DFT results

| crystal | case | functional | remark | energy of the segregated solute minus that of the solute on a substitutional site in bulk Al [eV] |
|---|---|---|---|---|
| Ni in the symmetric tilt Σ3(112)/[1$\bar{1}$0] GB of fcc Al | Al substitutional site, 1.1 Å off the boundary plane, 1 solute/0.78 nm² | r²SCAN | this method missed its lab check; may depend on the cell's size | -0.19 |